First-principles data

crystal & system & functional & remark & coverage-induced shift of the transition-state energy from its clean-surface value, both relative to the gas phase [eV] \\
\hline
the reaction Ru(Me-amd)2(CO)2* → Ru(CH3NC(CH3)NCH2)(Me-amd)(CO)2* + H* on Ru(10-15) precovered with 5.9 CO per nm² & 1.69 nm² cell, Me-amd: N,N'-dimethylacetamidinate & RPBE//rev-vdW-DF2 & it binds differently on the clean surface & 2.39 \\
dissociation of adsorbed HCOOH to adsorbed CHOH and O on Rh(111) with 1.3 preadsorbed acetylacetonate ligands per nm² & 1.57 nm² cell, acac: acetylacetonate & r2SCAN+rVV10//rev-vdW-DF2 & the same calculation in rev-vdW-DF2 missed its lab check on clean surfaces' barriers; the barrier may be too high, as the path starts above the reactants' lowest state; the slab's lower magnetic state isn't used; the clean surface's value is doubtful; the clean surface's cell may differ in width & -0.09 \\